Calculated properties

We ran HSE06+SOC on CdInPS (R3m, No. 160) and found that its ratio of electrical conductivity to relaxation time at 900 K without doping is 0.00029 ×10¹⁸ per Ω m s.

When Mg5Te4S (I-4m2) is calculated with r²SCAN and r²SCAN+rVV10, the high-frequency dielectric constant ε∞ is 4.83, the ionic part of the relative permittivity is 2.42, the refractive index n is 2.20, the birefringence magnitude is 0.015, the normal-incidence reflectance below the band gap is 0.140 and the αe is 41.3 Å³ per formula unit.